{"formula": "GaAs", "case": "nearest-neighbor As_{Ga}–H_{i} pair, overall spin moment 0 μB when the defect charge is +1, 1 μB when it is 0, metastable arrangement when it is +1", "xc": "DD-r²SCAN", "remark": "one charge is never the lowest (negative U); such values missed their lab check", "emission FWHM at 0 K for electron capture in charge state +1 [eV]": 0.13, "0 K emission peak width (FWHM) for capture of a VBM hole by the 0 charge state [eV]": 0.12}
{"formula": "chlorine-passivated Si(111) surface with one Cl per outermost Si atom", "case": "surface Cl atom (bonded to Al of the adsorbate; 3.0 Å above the adsorbate-free surface's top heavy atom) beside reacted AlMe2(OiPr) (split into C4H10AlClO (with Cl from the slab, with no bond to the surface) and CH3 (on Si)), adsorption density 0.87 nm⁻²", "xc": "r²SCAN ΔSCF on r²SCAN+rVV10 geometries", "remark": "its lab check passed, but had no case like this; other products may be lower", "BE(Cl 2p3/2) relative to E_vac of the surface prior to adsorption (single-line experimental calibration) [eV]": 204.45}
{"formula": "SiO2 layer on Si(110)", "case": "Si dangling bond (backed by three Si, a centre of the Pb family) near the interface, 0.9 Å into the Si from interface 1, total charge 0, reaction: Si• + NH3 → Si-NH2 + H", "xc": "LC-ωPBE", "remark": "one path at one site in one model; the bonds that change differ from those named; the released atom ends up bonded, not free; the products have a lower arrangement; not checked against measurements", "reverse barrier [eV]": 0.53}
{"formula": "the gas-phase ion-pair formation e⁻ + SiF3(OAc) → SiF2(OAc)⁺ + F⁻ + e⁻", "xc": "CCSD(T)//ωB97X-D3(BJ)", "remark": "not checked against measurements", "minimum energy thermochemically required for the reaction at 0 K [eV]": 10.15}
{"formula": "gas-phase silylation Rh(hfac)(CO)2 + SiH2Cl2 → Rh(SiHCl2)(CO)2 + Hhfac", "case": "Hhfac: hexafluoroacetylacetone (enol), hfac: hexafluoroacetylacetonate", "xc": "r²SCAN-D4//ωB97X-D3(BJ)", "remark": "not checked against measurements", "ΔH_TS (298 K, singlet, step 2 of 2, vs. separated reactants) [kJ mol⁻¹]": 81.9}
{"formula": "gas-phase oxidative addition of CH4 to Rh(CH2CHCH2)(CO)2 to form RhH(CH2CHCH2)(CH3)(CO)2", "xc": "r²SCAN-D4//ωB97X-D3(BJ)", "remark": "the same calculation in ωB97M-V missed its lab check on activation energies", "enthalpy barrier at 298 K with respect to the free reactants on the singlet potential energy surface [kJ mol⁻¹]": 148.4}
{"formula": "H interstitial in an amorphous In-Y mixed oxide (In:Y = 5:1 by moles of metal)", "xc": "HSE06", "remark": "a learned potential made the glass; not checked against measurements; the RPA puts such levels lower in energy; some of its traps are shallow in r2SCAN, and may ionise in a larger cell", "SD of the (+1/-1) CTL over sites [eV]": 0.20, "standard deviation over sites of the transition level ε(+1/-1), including any exothermic hop at each charge [eV]": 0.20}
{"formula": "amorphous multicomponent oxide with In, Ga and Zn cations in a mole ratio of 10:1:1", "case": "In atom (bonded to 5 O; 3.96 Å from the defect) at an O vacancy holding one H (charge +1; as H on metal; the missing O was bonded to 2 In and 1 Ga; nearest metals Ga at 2.0 Å, In at 2.3 Å, In at 2.7 Å, Zn at 3.7 Å and Ga at 3.8 Å)", "xc": "r²SCAN", "remark": "not checked against measurements; a learned potential made the glass; without the cell's charged background, about 0.2 eV higher per unit of positive charge; with the core hole its sign may differ", "In 1s binding energy shift in the initial-state approximation, relative to the In mean in the pristine film [eV]": 0.11, "initial-state contribution to the In 1s binding energy shift, referenced to the same atom with no defect present [eV]": 0.11}
{"formula": "bare tungsten (110) substrate", "case": "band of the C-C stretch of CH3 bonded to C (mixed with the rock of CH3 bonded to C; skeletal bend at S bonded to C and three W; one mode per cell) at the reacting site after the step EtSH → SEt* + H* (EtSH dissociates at a bond to H), 1.1 nm² supercell", "xc": "r²SCAN+rVV10", "remark": "not checked against measurements; the product may have lower forms", "out-of-plane IR intensity per cell [km/mol]": 1.4}
{"formula": "the reaction Ru(Me-amd)2(CO)2* → Ru(Me-amd)(CO)2* + Me-amd* on Ru(10-15) precovered with 11.8 H per nm²", "case": "1.69 nm² cell, Me-amd: N,N'-dimethylacetamidinate", "xc": "harmonic transition-state theory on RPBE//rev-vdW-DF2", "remark": "an adsorbed state may be short-lived; the barrier may be far too high, as the path may not begin at the reactant's lowest pose; the saddle has no imaginary mode on a rigid slab; may be too fast, as any rise to the separated fragments isn't counted", "log10 of the forward rate coefficient in s⁻¹ at 200 °C": 8.8, "log10 of the forward rate coefficient in s⁻¹ at 300 °C": 9.6, "log10 of the forward rate coefficient in s⁻¹ at 400 °C": 10.1}
{"formula": "rutile (TiO2)", "case": "Au_{Ti}, spin-polarized, total moment 0 μB at charge state +1 and 1 μB at charge state 0", "xc": "HISS", "remark": "one charge is never the lowest (negative U); depends on the cell's size; a lower state was found; such values missed their lab check", "Franck–Condon shift d_FC in charge state +1, from the geometry of charge state 0 [eV]": 1.22, "S_HR in charge state +1, from the geometry of charge state 0": 17, "accepting-mode phonon energy ħΩ for charge state +1, along the +1/0 configuration coordinate [meV]": 66, "Franck–Condon shift d_FC in charge state 0, from the geometry of charge state +1 [eV]": 1.23, "S_HR in charge state 0, from the geometry of charge state +1": 18, "accepting-mode phonon energy ħΩ for charge state 0, along the +1/0 configuration coordinate [meV]": 64}
{"formula": "amorphous HfAl2O5", "case": "reaction Hf-O + H2 → Hf-H + H-O of one molecule with one Hf-O bond, at one 2.09 Å bond picked for a low transition state, with the attacked Hf bonded to 6 O, and the leaving O to 2 Al and 1 Hf at angles of 99° and 111° to the bond", "xc": "r²SCAN on r²SCAN+rVV10 geometries", "remark": "barely checked against measurements; a learned potential made the glass; other bonds change too; probably about 0.2 eV too low, to judge by coupled cluster on molecules; the search is unsure in glasses with a metal; the attacked bond doesn't fully break", "TS energy (relative to the isolated molecule and bare glass) [eV]": 1.43}
{"formula": "polar orthorhombic (Pca21) Hf0.5Zr0.5O2 with Sn on 6.25% of the cation sites", "case": "(111) film at -2% biaxial strain, one quasi-random Hf15Zr15Sn2O64 cell, uniform polarization reversal through the tetragonal structure", "xc": "r²SCAN+rVV10", "mean anion–cation relative displacement [angstrom]": 0.594, "effective charge of an anion over its travel [e]": -1.96}
{"formula": "H2PO4⁻-induced Si–O bond scission in Si(OSiH3)(CH3)2–OSiH3 (low-k OSG cluster model) in aqueous solution", "case": "3 added explicit waters, c(etchant) = 1 mol/L, along the associative path", "xc": "LC-ωPBE-D3(BJ)/SMD//B3LYP-D4", "remark": "this method missed its lab check; no saddle was found, so a constrained structure stands in for it; in ωB97M-V/SMD it lies below a neighboring minimum, so is no barrier from that side", "free energy of the Si–O bond-forming transition state TS1 relative to the isolated reactants at 25 °C [kJ mol⁻¹]": 68.1}
{"formula": "bare Si0.5Ge0.5(100) slab with surface dimers buckled in a p(2 × 2) pattern", "case": "N atom (in C2H6N; bonded to 2 C, and to Si of the surface) of reacted Sn(NMe2)4 (split into C6H18N3Sn (on Ge and Si) and C2H6N (on Si)), adsorption density 0.82 nm⁻²", "xc": "HSE06 ΔSCF on r²SCAN+rVV10 geometries", "remark": "not checked against measurements; one random arrangement of the alloy; other products may be lower", "N 1s BE shift vs. N bonded to 2 C and Sn in Sn(NMe2)4(g) [eV]": -0.27}
{"formula": "interstitial Ag in a-SiN:H with 20 at.% H", "case": "+1 charge state, Fermi level at the middle of the gap, averaged over supercells using the most stable site in each", "xc": "HSE06 on r²SCAN geometries", "remark": "not checked against measurements; the glass is a bond-switching model; the glass settled further in some cells; the guest binds to a flaw of the glass in some cells", "solution energy referenced to the isolated Ag atom [eV]": -0.93}